Calculated properties

[rSCAN] molybdenum triselenide (Cmcm): theoretical band gap = 0.00 eV